Computed values

r2SCAN+rVV10 with HSE06 band edges run on Fm-3m Ag(100) on Pnma SrZnO2(101), fit 2 (remark: this method failed a lab check: a barrier's change between two metals on one substrate) finished: n-SBH = 1.78 eV, p-SBH = 2.08 eV
r2SCAN+rVV10 run on lanthanum monosulfide (100) [Fm-3m]/boron nitride (0001) [P63/mmc] finished: shortest interfacial contact distance = 3.37 angstrom, interface dipole barrier = 0.270 eV
r2SCAN+rVV10 run on Fd-3m Ge(100) on P63/mmc CuScO2(11-20) finished: interfacial work of separation = 1.01 J/m^2, shortest interfacial contact distance = 1.92 angstrom, interface dipole barrier = 1.33 eV
r2SCAN+rVV10 with HSE06 band edges run on molybdenum ditelluride (0001) [P63/mmc]/cadmium telluride (111)A [F-43m], coincidence cell 2 finished: hole barrier from MoTe2 into CdTe = -0.317 eV, electron barrier from CdTe into MoTe2 = -0.399 eV; vs measured: the interface of MoTe2 with CdTe: valence band offset 0.03 eV (MoTe2's edge is the higher, CdTe(111) film on MoTe2(0001), photoemission)